Relaxed structures from a DFT study of Be on Si's site at the 90° Shockley partial in Si (Fd-3m)

They can include metastable forms and reference structures, such as a clean host or a free molecule. Learned potentials proposed many of the starting structures, and made any amorphous part.

The defect in the dipole's cell (BeSi575, charge +2), relaxed in r2SCAN:
576
Lattice="18.8433 -18.9121 -0.0004 21.0148 18.9121 -0.0003 0 0 15.3992" pbc="T T T"
Si 16.446 -12.984 0.047
Si 23.075 -12.997 0.048
Si 18.664 -12.202 0.041
Si 25.252 -12.166 0.04
Si 11.938 -9.824 0.031
Si 18.636 -9.837 -0.001
Si 14.175 -9.033 -0.001
Si 9.707 -5.782 0.047
Si 30.773 3.461 0.048
Si 30.738 5.854 0.038
Si 32.964 6.697 0.045
Si 26.261 9.062 0.001
Si 28.497 9.868 0.032
Si 15.152 12.175 0.029
Si 21.751 12.213 0.038
Si 17.329 13.002 0.037
Si 23.967 12.999 0.048
Si 20.996 -16.154 0.102
Si 16.542 -15.347 0.088
Si 7.476 -6.647 0.051
Si 9.697 -3.368 0.069
Si 31.695 -2.848 0.072
Si 5.062 -2.749 0.109
Si 35.338 2.766 0.099
Si 8.646 2.89 0.131
Si 4.336 3.562 0.104
Si 17.217 15.358 0.088
Si 23.861 15.36 0.091
Si 19.399 16.163 0.096
Si 37.908 -0.393 0.186
Si 2.466 0.4 0.192
Si 35.639 0.406 0.242
Si 31.105 -0.559 0.307
Si 4.726 -0.394 0.261
Si 9.089 0.613 0.536
Si 11.363 0.623 1.424
Be 28.899 -0.675 1.671
Si 15.759 -0.395 1.69
Si 24.758 0.388 1.71
Si 26.474 -3.608 1.848
Si 13.154 -3.47 1.825
Si 19.917 -3.537 1.83
Si 28.663 -2.841 1.834
Si 15.457 -2.74 1.82
Si 22.157 -2.737 1.824
Si 22.47 -0.39 1.751
Si 18.025 0.393 1.753
Si 18.3 2.745 1.816
Si 25.015 2.742 1.821
Si 11.779 2.904 1.783
Si 20.537 3.547 1.828
Si 27.314 3.477 1.829
Si 13.995 3.591 1.801
Si 14.055 5.93 1.842
Si 15.29 -9.833 1.929
Si 21.941 -9.849 1.922
Si 28.514 -9.806 1.867
Si 17.523 -9.054 1.919
Si 24.138 -9.048 1.913
Si 30.719 -6.795 1.856
Si 17.563 -6.687 1.877
Si 24.164 -6.704 1.879
Si 32.884 -5.953 1.941
Si 19.797 -5.9 1.87
Si 26.368 -5.939 1.862
Si 13.088 -5.849 1.879
Si 20.641 5.909 1.868
Si 27.353 5.863 1.877
Si 16.26 6.702 1.863
Si 22.874 6.699 1.877
Si 9.684 6.791 1.861
Si 16.278 9.05 1.902
Si 22.903 9.065 1.918
Si 11.899 9.801 1.863
Si 25.134 9.85 1.929
Si 18.475 9.854 1.914
Si 17.678 -16.141 2.019
Si 19.882 -15.353 2.018
Si 13.078 -13.009 1.978
Si 19.775 -12.995 1.972
Si 15.308 -12.207 1.966
Si 21.977 -12.205 1.966
Si 10.816 -9.013 1.958
Si 10.829 -6.611 1.961
Si 6.318 -5.883 1.982
Si 32.796 -3.608 1.999
Si 6.241 -3.511 2.02
Si 34.943 -2.754 2.008
Si 8.465 -2.648 2.03
Si 31.919 2.687 2.018
Si 5.433 2.764 2.04
Si 34.157 3.527 2.012
Si 7.567 3.653 2.044
Si 7.503 5.984 1.972
Si 29.602 6.649 1.958
Si 29.612 9.049 1.959
Si 18.432 12.212 1.956
Si 25.107 12.222 1.967
Si 20.633 13.002 1.966
Si 20.517 15.361 2.011
Si 22.72 16.151 2.022
Si 1.388 -0.401 2.108
Si 34.461 -0.426 2.125
Si 38.989 0.408 2.099
Si 5.798 0.417 2.21
Si 32.085 0.315 2.283
Si 8.081 -0.314 2.396
Si 12.382 -0.306 3.418
Si 27.977 0.329 3.413
Si 14.678 0.403 3.591
Si 29.634 -3.78 3.741
Si 18.825 -2.75 3.75
Si 25.423 -2.741 3.735
Si 12.028 -2.646 3.742
Si 19.109 -0.398 3.682
Si 25.727 -0.389 3.672
Si 21.373 0.405 3.683
Si 15.006 2.747 3.719
Si 21.632 2.759 3.748
Si 17.229 3.536 3.742
Si 23.894 3.543 3.748
Si 10.776 3.751 3.734
Si 18.631 -9.842 3.849
Si 25.22 -9.835 3.843
Si 20.847 -9.053 3.841
Si 27.42 -9.065 3.798
Si 14.167 -9.043 3.849
Si 14.2 -6.661 3.809
Si 20.882 -6.692 3.802
Si 27.422 -6.748 3.785
Si 29.642 -6.076 3.785
Si 16.455 -5.899 3.797
Si 23.095 -5.892 3.794
Si 16.562 -3.535 3.751
Si 23.208 -3.533 3.759
Si 28.375 2.651 3.775
Si 17.33 5.895 3.783
Si 23.984 5.909 3.796
Si 10.779 6.055 3.775
Si 13 6.733 3.771
Si 19.545 6.697 3.795
Si 26.236 6.678 3.807
Si 12.997 9.054 3.79
Si 19.573 9.059 3.834
Si 26.26 9.061 3.849
Si 15.19 9.845 3.824
Si 21.788 9.85 3.846
Si 16.537 -15.352 3.934
Si 16.442 -12.989 3.895
Si 23.075 -12.998 3.898
Si 18.66 -12.206 3.89
Si 25.252 -12.169 3.891
Si 11.927 -9.839 3.882
Si 7.475 -6.647 3.902
Si 9.707 -5.782 3.898
Si 9.697 -3.368 3.919
Si 35.332 2.762 3.942
Si 30.699 3.397 3.917
Si 30.71 5.81 3.897
Si 32.941 6.674 3.899
Si 28.495 9.868 3.882
Si 15.147 12.186 3.862
Si 21.751 12.213 3.886
Si 17.326 13.007 3.881
Si 23.967 12.998 3.896
Si 17.208 15.364 3.929
Si 23.862 15.36 3.939
Si 19.393 16.163 3.935
Si 20.996 -16.154 3.95
Si 31.746 -2.882 3.968
Si 5.063 -2.749 3.957
Si 37.869 -0.396 4
Si 2.466 0.399 4.037
Si 35.577 0.393 4.038
Si 8.649 2.889 3.982
Si 4.335 3.56 3.953
Si 4.726 -0.395 4.109
Si 31.246 -0.61 4.351
Si 9.091 0.612 4.387
Si 28.997 -0.615 5.263
Si 11.366 0.622 5.276
Si 15.76 -0.395 5.54
Si 28.634 -2.905 5.631
Si 22.403 -0.384 5.63
Si 18.025 0.393 5.603
Si 24.646 0.412 5.59
Si 11.781 2.904 5.634
Si 28.519 -9.811 5.72
Si 30.736 -6.805 5.715
Si 17.558 -6.689 5.728
Si 24.16 -6.701 5.723
Si 13.087 -5.85 5.729
Si 19.79 -5.902 5.721
Si 26.364 -5.934 5.7
Si 26.424 -3.597 5.665
Si 13.154 -3.471 5.674
Si 19.904 -3.54 5.684
Si 15.456 -2.741 5.67
Si 22.137 -2.737 5.677
Si 18.3 2.745 5.665
Si 24.975 2.757 5.686
Si 20.537 3.547 5.676
Si 27.268 3.505 5.689
Si 13.997 3.59 5.652
Si 14.057 5.929 5.692
Si 20.641 5.909 5.717
Si 27.336 5.88 5.74
Si 16.262 6.703 5.71
Si 22.873 6.698 5.725
Si 9.686 6.787 5.713
Si 16.278 9.052 5.745
Si 11.905 9.794 5.719
Si 13.083 -13.008 5.826
Si 19.774 -12.996 5.821
Si 15.31 -12.206 5.815
Si 21.976 -12.206 5.815
Si 15.289 -9.833 5.778
Si 21.94 -9.849 5.771
Si 17.521 -9.054 5.769
Si 10.813 -9.016 5.808
Si 24.137 -9.046 5.761
Si 10.828 -6.613 5.811
Si 32.91 -5.98 5.804
Si 6.317 -5.882 5.832
Si 7.504 5.982 5.822
Si 29.593 6.644 5.81
Si 29.609 9.046 5.809
Si 22.902 9.065 5.767
Si 25.132 9.849 5.778
Si 18.477 9.853 5.762
Si 18.432 12.212 5.8
Si 25.105 12.222 5.816
Si 20.633 13.003 5.813
Si 17.676 -16.142 5.865
Si 19.881 -15.355 5.866
Si 32.845 -3.647 5.868
Si 6.24 -3.511 5.87
Si 34.973 -2.754 5.873
Si 8.465 -2.649 5.88
Si 1.374 -0.402 5.942
Si 38.967 0.404 5.924
Si 31.944 2.671 5.862
Si 5.433 2.763 5.889
Si 34.167 3.531 5.859
Si 7.567 3.651 5.893
Si 20.515 15.363 5.855
Si 22.719 16.151 5.867
Si 34.581 -0.408 6.027
Si 5.798 0.417 6.058
Si 8.081 -0.314 6.245
Si 32.302 0.328 6.188
Si 12.387 -0.306 7.271
Si 28.04 0.316 7.272
Si 14.687 0.402 7.446
Si 19.087 -0.397 7.547
Si 25.752 -0.395 7.469
Si 27.42 -9.057 7.644
Si 27.422 -6.737 7.627
Si 29.64 -6.055 7.62
Si 16.452 -5.9 7.648
Si 23.097 -5.89 7.641
Si 29.641 -3.749 7.58
Si 16.557 -3.536 7.604
Si 23.205 -3.53 7.604
Si 18.817 -2.751 7.605
Si 25.425 -2.741 7.581
Si 12.031 -2.646 7.592
Si 21.336 0.411 7.557
Si 15.009 2.746 7.57
Si 28.396 2.66 7.594
Si 21.617 2.764 7.607
Si 17.232 3.536 7.595
Si 23.874 3.555 7.612
Si 10.775 3.749 7.584
Si 17.331 5.897 7.634
Si 10.78 6.052 7.627
Si 13.001 6.729 7.623
Si 19.547 6.695 7.647
Si 13.003 9.048 7.644
Si 16.448 -12.984 7.744
Si 23.075 -12.997 7.747
Si 18.665 -12.202 7.74
Si 25.252 -12.166 7.739
Si 11.928 -9.84 7.731
Si 18.633 -9.839 7.698
Si 25.222 -9.832 7.691
Si 20.849 -9.051 7.69
Si 14.166 -9.043 7.699
Si 14.198 -6.662 7.659
Si 20.883 -6.689 7.651
Si 9.707 -5.782 7.747
Si 30.715 5.808 7.742
Si 23.976 5.918 7.654
Si 26.226 6.691 7.665
Si 32.945 6.674 7.746
Si 19.572 9.058 7.685
Si 26.255 9.07 7.704
Si 15.199 9.829 7.678
Si 21.788 9.847 7.697
Si 28.494 9.869 7.732
Si 15.166 12.164 7.72
Si 21.749 12.212 7.735
Si 17.339 13.001 7.734
Si 23.966 12.997 7.746
Si 20.995 -16.154 7.798
Si 16.548 -15.346 7.784
Si 7.475 -6.646 7.752
Si 9.697 -3.368 7.769
Si 31.769 -2.887 7.804
Si 5.059 -2.749 7.806
Si 35.348 2.766 7.792
Si 8.648 2.889 7.831
Si 30.722 3.393 7.756
Si 4.335 3.561 7.802
Si 17.234 15.356 7.784
Si 23.858 15.36 7.788
Si 19.412 16.162 7.792
Si 37.927 -0.391 7.872
Si 2.456 0.398 7.879
Si 35.674 0.409 7.92
Si 4.719 -0.395 7.954
Si 31.321 -0.607 8.188
Si 9.089 0.612 8.236
Si 29.066 -0.618 9.114
Si 11.364 0.621 9.124
Si 15.764 -0.396 9.402
Si 24.692 0.408 9.421
Si 26.37 -5.928 9.546
Si 26.436 -3.589 9.509
Si 13.155 -3.47 9.527
Si 19.908 -3.537 9.533
Si 28.649 -2.899 9.484
Si 15.458 -2.741 9.525
Si 22.143 -2.735 9.525
Si 22.433 -0.384 9.47
Si 18.032 0.393 9.475
Si 18.3 2.745 9.523
Si 24.985 2.755 9.529
Si 11.78 2.903 9.484
Si 20.536 3.546 9.54
Si 27.282 3.493 9.526
Si 13.996 3.589 9.502
Si 14.058 5.927 9.544
Si 15.292 -9.831 9.628
Si 21.943 -9.845 9.62
Si 28.518 -9.807 9.566
Si 17.524 -9.052 9.618
Si 24.141 -9.042 9.61
Si 30.734 -6.792 9.555
Si 17.561 -6.687 9.578
Si 24.164 -6.696 9.57
Si 32.916 -5.99 9.649
Si 19.793 -5.899 9.571
Si 13.087 -5.85 9.58
Si 20.64 5.909 9.574
Si 27.343 5.873 9.581
Si 16.263 6.701 9.564
Si 22.872 6.697 9.587
Si 9.685 6.79 9.561
Si 16.281 9.048 9.603
Si 22.901 9.064 9.622
Si 11.903 9.803 9.563
Si 18.478 9.851 9.614
Si 25.131 9.851 9.634
Si 17.685 -16.139 9.716
Si 19.887 -15.351 9.716
Si 13.089 -13.005 9.675
Si 19.779 -12.992 9.67
Si 15.315 -12.202 9.664
Si 21.979 -12.202 9.665
Si 10.815 -9.015 9.657
Si 10.829 -6.612 9.66
Si 6.316 -5.881 9.681
Si 32.859 -3.66 9.705
Si 6.239 -3.51 9.719
Si 34.984 -2.757 9.716
Si 8.463 -2.648 9.729
Si 31.958 2.672 9.71
Si 5.431 2.764 9.738
Si 34.178 3.535 9.706
Si 7.565 3.652 9.742
Si 7.504 5.984 9.671
Si 29.597 6.644 9.654
Si 29.61 9.046 9.656
Si 18.436 12.209 9.656
Si 25.104 12.223 9.669
Si 20.636 13.002 9.667
Si 20.522 15.361 9.713
Si 22.724 16.151 9.723
Si 1.395 -0.4 9.805
Si 39.003 0.411 9.794
Si 34.62 -0.407 9.869
Si 5.791 0.416 9.906
Si 32.35 0.332 10.028
Si 8.076 -0.314 10.092
Si 12.38 -0.307 11.12
Si 28.073 0.331 11.103
Si 25.793 -0.396 11.311
Si 14.676 0.403 11.296
Si 29.654 -3.749 11.432
Si 25.436 -2.739 11.427
Si 12.028 -2.646 11.442
Si 19.131 -0.398 11.408
Si 21.408 0.401 11.428
Si 15.005 2.746 11.421
Si 28.412 2.67 11.439
Si 17.227 3.537 11.447
Si 10.774 3.751 11.433
Si 18.637 -9.837 11.548
Si 25.223 -9.83 11.54
Si 27.422 -9.055 11.492
Si 14.17 -9.04 11.548
Si 20.852 -9.048 11.54
Si 14.202 -6.659 11.509
Si 20.888 -6.686 11.5
Si 27.425 -6.735 11.474
Si 29.643 -6.055 11.468
Si 16.458 -5.897 11.499
Si 23.103 -5.886 11.49
Si 16.566 -3.533 11.456
Si 23.214 -3.527 11.452
Si 18.832 -2.748 11.459
Si 21.637 2.758 11.463
Si 23.899 3.535 11.473
Si 17.329 5.896 11.487
Si 23.986 5.905 11.508
Si 10.778 6.055 11.475
Si 12.999 6.734 11.471
Si 19.544 6.697 11.499
Si 26.237 6.675 11.517
Si 12.998 9.055 11.491
Si 19.573 9.059 11.537
Si 15.195 9.834 11.532
Si 21.787 9.85 11.549
Si 16.554 -15.343 11.634
Si 16.451 -12.981 11.594
Si 23.076 -12.995 11.597
Si 18.668 -12.2 11.589
Si 25.253 -12.165 11.589
Si 11.931 -9.836 11.58
Si 7.474 -6.646 11.6
Si 9.706 -5.781 11.596
Si 9.695 -3.368 11.618
Si 31.789 -2.9 11.636
Si 35.356 2.768 11.641
Si 30.735 3.403 11.599
Si 30.721 5.816 11.588
Si 32.951 6.679 11.594
Si 26.26 9.059 11.554
Si 28.495 9.869 11.58
Si 15.159 12.171 11.578
Si 21.75 12.214 11.589
Si 17.335 13.001 11.586
Si 23.966 13 11.599
Si 17.225 15.356 11.638
Si 23.861 15.361 11.642
Si 19.406 16.162 11.646
Si 20.996 -16.153 11.652
Si 5.062 -2.748 11.659
Si 37.933 -0.391 11.727
Si 2.466 0.4 11.741
Si 8.646 2.89 11.68
Si 4.336 3.563 11.653
Si 4.725 -0.394 11.811
Si 35.679 0.41 11.775
Si 31.372 -0.617 11.999
Si 9.085 0.613 12.084
Si 29.137 -0.627 12.913
Si 11.36 0.622 12.974
Si 15.759 -0.395 13.243
Si 28.656 -2.897 13.335
Si 18.026 0.394 13.31
Si 24.845 0.384 13.332
Si 11.777 2.904 13.333
Si 28.516 -9.805 13.416
Si 30.726 -6.792 13.409
Si 17.567 -6.683 13.428
Si 24.168 -6.695 13.42
Si 19.802 -5.896 13.422
Si 26.375 -5.928 13.394
Si 13.088 -5.848 13.429
Si 26.444 -3.589 13.355
Si 13.155 -3.469 13.375
Si 19.926 -3.534 13.388
Si 15.457 -2.74 13.372
Si 22.171 -2.735 13.385
Si 22.524 -0.392 13.355
Si 18.301 2.745 13.368
Si 25.023 2.743 13.396
Si 20.538 3.547 13.383
Si 27.315 3.476 13.392
Si 13.993 3.591 13.351
Si 14.055 5.93 13.393
Si 20.641 5.91 13.42
Si 27.357 5.864 13.439
Si 16.26 6.702 13.414
Si 22.874 6.698 13.431
Si 9.684 6.792 13.411
Si 11.9 9.804 13.413
Si 13.093 -12.997 13.524
Si 19.777 -12.993 13.522
Si 15.319 -12.198 13.513
Si 21.979 -12.202 13.515
Si 15.296 -9.826 13.478
Si 21.944 -9.844 13.47
Si 10.817 -9.012 13.506
Si 17.528 -9.048 13.468
Si 24.142 -9.041 13.46
Si 10.829 -6.61 13.509
Si 32.902 -5.978 13.508
Si 6.318 -5.882 13.531
Si 7.504 5.985 13.521
Si 29.605 6.653 13.502
Si 16.278 9.05 13.454
Si 22.903 9.065 13.469
Si 29.612 9.053 13.504
Si 25.133 9.85 13.481
Si 18.476 9.853 13.465
Si 18.433 12.211 13.508
Si 25.106 12.222 13.517
Si 20.633 13.003 13.518
Si 17.68 -16.139 13.571
Si 19.884 -15.352 13.569
Si 32.827 -3.643 13.572
Si 6.241 -3.511 13.57
Si 34.965 -2.759 13.571
Si 8.464 -2.648 13.58
Si 31.968 2.694 13.553
Si 5.433 2.764 13.589
Si 34.188 3.543 13.552
Si 7.566 3.653 13.593
Si 20.519 15.362 13.565
Si 22.721 16.152 13.574
Si 1.389 -0.4 13.66
Si 34.618 -0.41 13.72
Si 38.992 0.409 13.655
Si 5.797 0.418 13.76
Si 8.079 -0.314 13.945
Si 32.344 0.352 13.864
Si 12.38 -0.306 14.967
Si 28.518 0.316 15.024
Si 14.677 0.404 15.141
Si 19.113 -0.397 15.237
Si 25.998 -0.45 15.249
Si 21.378 0.405 15.244
Si 27.417 -9.057 15.343
Si 27.413 -6.738 15.331
Si 29.629 -6.055 15.32
Si 16.459 -5.896 15.347
Si 23.113 -5.888 15.345
Si 29.59 -3.753 15.317
Si 16.564 -3.532 15.302
Si 23.24 -3.528 15.312
Si 25.484 -2.764 15.307
Si 18.828 -2.748 15.302
Si 12.028 -2.646 15.291
Si 15.005 2.747 15.269
Si 28.5 2.685 15.302
Si 21.634 2.759 15.303
Si 17.228 3.537 15.293
Si 23.897 3.544 15.311
Si 10.774 3.751 15.283
Si 17.329 5.896 15.335
Si 10.777 6.055 15.325
Si 12.998 6.733 15.32
Si 19.544 6.697 15.346
Si 12.997 9.054 15.34
Si 25.22 -9.832 15.391
Si 20.853 -9.049 15.39
Si 14.204 -6.655 15.358
Si 20.894 -6.686 15.351
Si 23.985 5.91 15.35
Si 26.237 6.68 15.361
Si 19.572 9.06 15.386
Si 15.192 9.837 15.382
Si 21.788 9.85 15.397
